Mg2CdO3 (C2/m), P substituting for O (next to 2 Cd and 4 Mg), 16.7% P | GGA-PBEsol | average nearest-neighbor distance at the 6-coordinate dopant site: 2.678 Å | relative change in volume per atom: 28.53 %
Hf2Zr2WC5 (R-3m), N substituting for C (next to 6 Zr), 6.67% N | GGA-PBEsol (remark: doubtful: the cells may differ in a second way, such as a distortion that only some of them made, so their differences needn't come from the stated change) | average nearest-neighbor distance at the 6-coordinate dopant site: 2.304 Å
B1 lithium hydride, Ni incorporated on the Li sublattice (Ni(Li)), Ni doping level: 12.5% | r²SCAN | average nearest-neighbor distance at the 6-coordinate dopant site: 1.799 Å
Pb6S5Se (P-3m1), Cu substituting for Pb (site 3 of 3), 16.7% Cu | GGA-PBE | average nearest-neighbor distance at the 6-coordinate dopant site: 2.867 Å | relative change in volume per atom: -4.458 %
Al1 N3 Sc2 (No. 12), O incorporated on the N sublattice (O(N)) (site 4 of 4), O doping level: 16.7% | GGA-PBE (remark: doubtful: the result may have an error that comes from the set-up or the analysis) | average nearest-neighbor distance at the 6-coordinate dopant site: 2.308 Å
ordered Na0.5Li0.5AlO2 (No. 12), Ba incorporated on the Na sublattice (Ba(Na)), substitution level 1/4 | GGA-PBEsol | average nearest-neighbor distance at the 6-coordinate dopant site: 2.563 Å | relative change in volume per atom: 16.55 %
NiO (Fm-3m), Li substituting for Ni, 25% Li | GGA-PBEsol (remark: not the ground state) | average nearest-neighbor distance at the 6-coordinate dopant site: 2.008 Å
ordered Ge0.75Si0.25O2 (No. 148), Sb incorporated on the Ge sublattice (Sb(Ge)), substitution level 1/6 | r²SCAN (remark: doubtful) | average nearest-neighbor distance at the 6-coordinate dopant site: 2.110 Å
Al2 N7 Sc5 (No. 166), O incorporated on the N sublattice (O(N)) (site 4 of 4), O doping level: 14.3% | GGA-PBE | average nearest-neighbor distance at the 6-coordinate dopant site: 2.281 Å | relative change in volume per atom: 3.179 %
silver(I) iodide (No. 225), S incorporated on the I sublattice (S(I)), S doping level: 12.5% | GGA-PBEsol | average nearest-neighbor distance at the 6-coordinate dopant site: 2.563 Å | relative change in volume per atom: -3.147 %
cuprous nitride (No. 221), As incorporated on the N sublattice (As(N)), substitution level 1/8 | GGA-PBEsol | average nearest-neighbor distance at the 6-coordinate dopant site: 2.387 Å | relative change in volume per atom: 0.605 %